First-principles data

Crystal	Symmetry	Method	Calculated electronic band gap [eV]
Fe2P2O7	P21/c	hybrid DFT (HSE06)	4.16